Computed values

| Crystal | System | Method | Remark | Common logarithm of the net per-site reaction rate in s⁻¹ at 150 °C, competition from other reactions ignored | Common logarithm of the net per-site reaction rate in s⁻¹ at 250 °C, competition from other reactions ignored | Common logarithm of the net per-site reaction rate in s⁻¹ at 350 °C, competition from other reactions ignored |
|---|---|---|---|---|---|---|
| a-SiO2 with an OH site density of 4.1 sites/nm² | reaction O-[C3H9Si]* + Hf(MeCp)2Me(OMe) → O-Hf(MeCp)2(OMe)* + [C3H9Si]Me (Hf(MeCp)2Me(OMe) = methoxo(methyl)bis(methylcyclopentadienyl)hafnium) at a full inhibitor layer of (dimethylamino)trimethylsilane (bound by SiMe3(NMe2) + H* → SiC3H9* + C2H7N; 2.8 per nm²), cell footprint 1.45 nm², gas pressure set to 10 Pa | transition-state theory on optB88-vdW//r2SCAN+rVV10 | not checked against measurements; from a constrained structure, not a true saddle; one patch of a glass that a learned potential made; the final products' energy is unknown; the slab has a lower form; with estimated vibrations | -38.2 | -31.6 | -27.2 |